Calculated properties

Ge on the Si site adjacent to Ga on the Si site in low quartz (O2Si) (charge 0, spin 1/2, about C1 symmetry, nucleus: O with 1 Si at 1.62 Å and 1 Ge at 1.71 Å, 2.8 Å from the atom with the most spin) was studied in r2SCAN on HSE06 geometries (remark: HSE06, which gave the structure, may spread the hole too far), where its e²qQ/h for ¹⁷O equals -6.65 MHz and its spin-up minus spin-down electron count in the atom's Voronoi cell equals 0.043 electrons.
V-substituted InGaZnO4 (R3m, 11.1% of the Zn sublattice, 1.4×10²¹ cm⁻³) (crystal with separate Ga and Zn layers, neutral dopants in a periodic supercell, undoped r2SCAN lattice parameters, without SOC) was studied in HSE06 on r2SCAN geometries (remark: this method missed its lab check), where its optical effective mass for E ∥ c (pure host, rigid bands, equal electron count) equals 0.534 m_e and its m_opt,⊥c (undoped host, RBA, matched electron concentration) equals 0.424 m_e.
Within r2SCAN on HSE06 geometries, Ni on the Si site in zincblende Si0.5Ge0.5 (an ordered alloy, charge -2, spin 1, about C3v symmetry, nucleus: Si with 4 Ge at 2.38 to 2.41 Å, 4.02 Å from the atom with the most spin, mean of 3 alike) (remark: rough, as it's sensitive to the k-mesh; the isotropic part lacks core polarization) is found to have an isotropic ²⁹Si hyperfine parameter A_iso of 4.93 MHz and a ²⁹Si anisotropic hyperfine parameter b (with A∥ = a + 2b) of 0.16 MHz.
Within HSE06 on r2SCAN geometries, an O atom (bonded to 4 In; 3.69 Å from the defect) at an O vacancy (charge +2; the missing O was bonded to 2 In and 1 Ga; nearest metals In at 2.0 Å, Ga at 2.1 Å, Ga at 2.5 Å, In at 2.7 Å and Ga at 3.3 Å) in amorphous InGaZnO4 (cooled at 3 K/ps) (remark: such values missed their lab check; a learned potential made the glass) is found to have a ¹⁷O quadrupole coupling C_Q (eQV_zz/h) of -1.36 MHz.
Within r2SCAN + T-matrix and Boltzmann transport, Se on O's site in monoclinic HfO2 (space group P21/c) (threefold O site, neutral, Se relaxed off the site, 1e20 defects/cm³) (remark: this method missed its lab check; the host's anharmonic force constants fit less well than usual) is found to have a mode-averaged phonon-defect scattering rate at ν = 1.5 THz of 4.1 ns⁻¹, a mode-averaged phonon-defect scattering rate at ν = 2 THz of 19 ns⁻¹, a mode-averaged phonon-defect scattering rate at ν = 3 THz of 79 ns⁻¹, a mode-averaged phonon-defect scattering rate at ν = 4 THz of 79 ns⁻¹, a mode-averaged phonon-defect scattering rate at ν = 6 THz of 120 ns⁻¹ and a mode-averaged phonon-defect scattering rate at ν = 8 THz of 130 ns⁻¹.
Within HSE06 on r2SCAN geometries, a Zn atom (bonded to 4 O and 1 H; to 4 O without the defect; 1.83 Å from the defect) at interstitial H (charge -1; as H on metal; nearest metals Zn at 1.7 Å, Zn at 1.8 Å, Zn at 2.8 Å, Zn at 3.1 Å and In at 3.5 Å) in amorphous In-Zn oxide (In:Zn = 1:1) (remark: such values missed their lab check; a learned potential made the glass; usually not the lowest form at this charge) is found to have an electric quadrupole interaction constant C_Q(⁶⁷Zn) of -5.2 MHz.
Interstitial F in zinc-blende AlAs (space group F-43m) (charge -1, no free-carrier scattering, 1e20 defects/cm³) was studied in PBEsol (partly with r2SCAN force constants) + T-matrix and Boltzmann transport (remark: the same calculation in r2SCAN missed its lab check on dopants that give free carriers; the defect's scattering is probably a little low), where its drop in κ_lat at T = 300 K equals 51 % and its added lattice thermal resistivity Δ(1/κ_L) at 300 K equals 15 m K/kW.
Within RPBE//rev-vdW-DF2, the reaction Al(N(CH3)2)2F* → Al(N(CH3)2)2* + F* on Al-terminated Ni2Al3(10-11) is found to have an activation energy (E_a) relative to the adsorbed reactant state of 1.21 eV and a saddle-point energy with respect to the gaseous reactant of -0.72 eV.
Within ωB97M-V//r2SCAN+rVV10, NH2 on hydroxylated α-Al2O3(0001) (5.1 terminal OH, 5.1 bridging OH per nm²) (non-dissociative adsorption, θ = 0.73 nm⁻²) (remark: not checked against measurements; at best metastable, as a reacted form is lower in r2SCAN+rVV10; a bond of the surface opens) is found to have an adsorption energy (negative if bound) of -0.93 eV.
the loss of one H atom from adsorbed Rh(CH2CHCH2)(CO)2 to the Rh(111) surface, leaving Rh(CH2CHCH)(CO)2* and H*, at an oxygen precoverage of 7.9 atoms per nm² (simulation cell of 1.01 nm² in the surface plane) was studied in optB88-vdW//rev-vdW-DF2 (remark: the same calculation in rev-vdW-DF2 missed its lab check on clean surfaces' barriers; the barrier may be too high, as the path starts above the reactants' lowest state; the layer rearranges into a higher form than its reference, and a lower one may exist; the search may have missed a lower arrangement of the layer), where its saddle-point energy with respect to the gaseous reactant equals -0.40 eV and its difference in gas-referenced transition-state energy between the covered and clean surfaces (covered − clean) equals 1.95 eV.
the gas-phase dissociation PCl2(OSiMe3) → PCl2 + OSiMe3 was studied in CCSD(T)//ωB97X-D3(BJ) (remark: not checked against measurements), where its energy required to break the bond at T = 0 K equals 4.49 eV.
Within r²SCAN, a Ga atom (bonded to 4 O; to 5 O without the defect; 2.27 Å from the defect) at an O vacancy (charge +2; the missing O was bonded to 1 In, 2 Ga and 1 Zn; nearest metals Ga at 2.1 Å, Ga at 2.3 Å, In at 2.7 Å, Ga at 3.0 Å and Zn at 3.0 Å) in amorphous InGaZnO_x (In/Ga/Zn molar ratio 2/1/1) (remark: such values missed their lab check; a learned potential made the glass; includes a lasting rearrangement of the glass) is found to have a gallium-71 quadrupolar coupling C_Q of 26.1 MHz and an electric-field-gradient (EFG) asymmetry η of 0.23.
HCOOH adsorbed on the Mo(110) surface precovered with 1.8 × 10^14 CH2CHCHCH2/cm² (simulation cell of 1.12 nm² in the surface plane) was studied in RPBE//rev-vdW-DF2 (remark: the same calculation in rev-vdW-DF2 missed its lab check on clean surfaces; the layer has a lower arrangement that the search missed), where its adsorption energy E_ads (negative = bound) equals -0.53 eV and its adsorption energy penalty vs. the clean surface (positive = weaker binding) equals 0.14 eV.
Within r2SCAN on r2SCAN+rVV10 geometries, a surface O atom (bonded to Mo of the adsorbate; 1.0 Å above the adsorbate-free surface's top heavy atom) beside reacted MoF6 (split into F5MoO (with O from the slab, on Zn) and F (on Zn)) on ZnO(10-10) (wurtzite), fluorinated, 11.9 F per square nanometre (surface concentration Γ = 0.75 nm⁻²) (remark: the surface is metastable, as it has a lower form; other products may be lower) is found to have a Bader effective charge of oxygen in the ground state of -0.68 e.
Within DD-PBE0 on HSE06 geometries, Mg on Si's site next to vanadium (V, which isn't a vacancy) on Si's site in 4H-SiC (space group P63mc) (4H polytype, charge 0, spin 1/2, on the hexagonal site of Si and the quasi-cubic site of Si, about C1 symmetry, nucleus: V with 4 C at 1.82 to 1.94 Å, part of the defect, 4.98 Å from the atom with the most spin) (remark: transition-metal guests' couplings missed their lab check) is found to have an A_iso(⁵¹V) of 2.12 MHz and a vanadium-51 axial hyperfine parameter b (with A∥ = a + 2b) of -0.67 MHz.
Cu on the Al site in Al3Nb (space group I4/mmm) (most stable of the symmetry-inequivalent sites) was studied in r²SCAN, where its Bader charge on Cu equals -1.01 e, its atomic magnetic moment of copper equals 0 Bohr magnetons, its relaxation volume ΔV_rel equals -2.2 Å3, its d_min(Cu-Al) equals 2.63 Å and its d_min(Cu-Nb) equals 2.92 Å.
Within RPBE-D3//r2SCAN+rVV10, SiMe3(OMe) adsorbed on bare monoclinic ZrO2(-111) (non-dissociative adsorption, θ = 0.75 nm⁻²) (remark: not checked against measurements; at best metastable, as a reacted form is lower in r2SCAN+rVV10) is found to have an adsorption energy (negative if bound) of -1.06 eV.
the dissociation of SiH2I2* into SiH2I* and I* on the Si-terminated NbSi2(10-12) surface precovered with 13.7 Si atoms/nm² (simulation cell of 1.53 nm² in the surface plane) was studied in rev-vdW-DF2 (remark: the layer has a lower arrangement that the search missed), where its r(Si···I) of the scissile bond in the transition structure equals 2.68 Å, its TS imaginary mode frequency with a frozen slab (absolute value) equals 67 1/cm, its total net Bader charge of the adsorbed species in the TS geometry equals -0.19 e and its ΔE_ZPE‡ for the forward reaction equals -0.03 eV.
the transition state of the gas-phase abstraction Rh(EtCp)(cod) + H → Rh(cyclo[C(CHCH3)CHCHCHCH])(cod) + H2 (doublet path; cod: 1,5-cyclooctadiene) was studied in ωB97X-D3(BJ), where its breaking C–H bond length equals 1.28 Å, its Mayer bond order for the C-H bond being cleaved equals 0.56, its d(H–H) of the forming bond equals 1.02 Å and its Mayer bond order for the newly forming hydrogen–hydrogen bond equals 0.41.
Within r2SCAN+rVV10 with HSE06 band edges, B on the Al site in ordered Ga0.5Al0.5Sb (space group P-4m2) (atomically ordered alloy, each species in equilibrium with its pure elemental phase) (remark: not checked against measurements) is found to have a formation energy with the Fermi level at midgap of 1.89 eV and a thermodynamically stable charge state at E_F = E_VBM + E_g/2 of 0.00 e.
the aqueous cleavage of the Si-O bond of Si(OH)3-OSO2OH (a cluster model of SiO2 in sulfuric acid) by water (helped by NH3) (3 extra explicit H2O, [etchant] = 1 M, associative pathway) was studied in LC-ωPBE-D3(BJ)/SMD//B3LYP-D4 (remark: this method missed its lab check), where its complexation free energy at 25 °C (reactant complex minus separated reactants) equals -96.4 kJ mol⁻¹, its ΔG‡(TS1) vs. separated reactants (Si–O formation, 25 °C) equals -64.4 kJ mol⁻¹, its free energy ΔG of the reaction intermediate referenced to infinitely separated reactants (adduct, 25 °C) equals -82.6 kJ mol⁻¹, its ΔG of TS2 vs. separated reactants (Si–O cleavage, 25 °C) equals -63.8 kJ mol⁻¹ and its Gibbs free energy change from the separated reactants to the product complex at 25 °C equals -101.1 kJ mol⁻¹.
Within RPBE//r2SCAN+rVV10, the reaction F* + BF2* → BF3 (ligand's removal by a reducing agent's fragment; following BF3 → BF2* + F*; the grafted B is bonded to two Cu of the surface) on bare Cu(111) (0.88 nm² cell) (remark: not checked against measurements) is found to have an activation energy of 0.22 eV and an activation energy of the reverse reaction starting from the adsorbed products of 1.90 eV.
Sn on a lattice site adjacent to Au on a lattice site in diamond cubic Si (space group Fd-3m) (lowest-energy configuration for each charge state) was studied in r²SCAN (remark: the spin is unsure), where its (−/0) CTL above the VBM equals 0.60 eV, its pressure coefficient of ε(0/-1) − E_V equals -2 meV/GPa and its rate of change with pressure of E_C − E_T for the (0/-1) level equals -16 meV/GPa.
Within G0W0@ωB97X-D3(BJ)//ωB97X-D3(BJ), gaseous MoF5(hmds) (name: (bis(trimethylsilyl)amido)pentafluoromolybdenum) (remark: not checked against measurements) is found to have a binding energy of occupied level 19, counted from the highest, with levels of like energy grouped of 14.8 eV, a binding energy of occupied level 20, counted from the highest, with levels of like energy grouped of 15.1 eV, a binding energy of occupied level 21, counted from the highest, with levels of like energy grouped of 15.1 eV, a binding energy of occupied level 22, counted from the highest, with levels of like energy grouped of 15.4 eV, a binding energy of occupied level 23, counted from the highest, with levels of like energy grouped of 15.7 eV and a binding energy of occupied level 24, counted from the highest, with levels of like energy grouped of 16.0 eV.
The removal of one surface atom as TiCl4(g) on initially bare tetragonal SrTiO3(001), SrO-ended, after replacing 7.4 O per nm² by 2 Cl each (1.21 nm² cell) was studied in rev-vdW-DF2//r2SCAN+rVV10 (remark: not checked against measurements; a rebuilt layer, which a real surface needn't reach; an upper bound), where its energy required for removal at the least strongly held site found, any ligands being taken from the surface equals 4.55 eV.
Within LAK on r2SCAN geometries, a Ga atom (bonded to 4 O; 3.21 Å from the defect) at interstitial H (charge -1; as a hydroxyl; nearest metals Ga at 2.5 Å, Ga at 2.6 Å, Ga at 2.8 Å, Ga at 3.0 Å and Ga at 3.2 Å) in a-InGaO (In:Ga = 1:5) (remark: such values missed their lab check; a learned potential made the glass; metals trap two of the electrons, and in HSE06 such forms are almost never as stable as charge +1; includes a lasting rearrangement of the glass) is found to have a gallium-71 quadrupolar coupling C_Q of -17.9 MHz.
An ordered monolayer of the thiol C12H26S (R-SH → RS* + ½ H2, R = dodecyl) on uncoated TiC(100) substrate (3.57 molecules per square nanometre, with 1 in the computational cell) was studied in BEEF-vdW on rev-vdW-DF2 geometries (remark: this kind of calculation missed its lab check; such changes were mostly too negative), where its work function shift relative to the uncoated surface equals -1.69 eV.
neutral In–As bond hydrolysis in In(OH)2(H2O)–AsH2 (InAs cluster model) in water (1 extra explicit H2O, pure water, hydrolysis) was studied in PBE0-D3(BJ)/SMD//B3LYP-D4 (remark: this method missed its lab check; includes the metal's uptake of water; the metal may hold too few waters), where its complexation free energy at 25 °C (reactant complex minus separated reactants) equals -7.4 kJ mol⁻¹, its Gibbs free energy of TS1 relative to the separated reactants (3 H transfers) at 25 °C equals 87.6 kJ mol⁻¹, its G_INT − ΣG(isolated reactants) at 25 °C for the intact-bond intermediate with nothing new on the metal apart from water equals 54.9 kJ mol⁻¹ and its ΔG of TS2 vs. separated reactants (In–As cleavage, 25 °C) equals 73.0 kJ mol⁻¹.
Within optB86b-vdW on r2SCAN geometries, In on the N site in NTa (space group P-6m2) (remark: not checked against measurements; may not be converged with the cell's size) is found to have a dissolution energy of In with bulk In and N2 as reference states of 13.38 eV.
Within HSE06, O on a lattice site adjacent to Ge on a lattice site in cubic diamond (C) (charge +1, spin 1/2, about Cs symmetry, nucleus: C with 4 C at 1.50 to 1.55 Å, 1.5 Å from the atom with the most spin) is found to have an isotropic ¹³C hyperfine coupling constant of -24.3 MHz, an axial component b of the carbon-13 hyperfine tensor (A∥ = a + 2b) of -0.80 MHz, a spin-up minus spin-down electron count in the atom's Voronoi cell of -0.007 electrons, a site-projected net spin of s character (PAW sphere) of -0.004 electrons and a site-projected net spin of p character (PAW sphere) of -0.017 electrons.
Within harmonic transition-state theory on rev-vdW-DF2, AlCl₃F* → AlCl₂F* + Cl* on Al/Ru-terminated RuAl(110) (remark: this method missed its lab check on barriers) is found to have a log10 of the rate constant of the forward reaction in s⁻¹ at 200 °C of 10.8, a log10 of the rate constant of the forward reaction in s⁻¹ at 300 °C of 11.2, a log10 of the rate constant of the forward reaction in s⁻¹ at 400 °C of 11.4 and a lg(k_rev/s⁻¹) at 300 °C, site-normalised, unit coverages of 7.0.
the oxidative addition Ni(CO)3(g) + H2S(g) → NiH(SH)(CO)3(g) was studied in ωB97M-V//ωB97X-D3(BJ) (remark: this method missed its lab check on activation energies), where its ΔH‡(298 K) relative to separated reactants on the singlet surface equals 96.0 kJ mol⁻¹.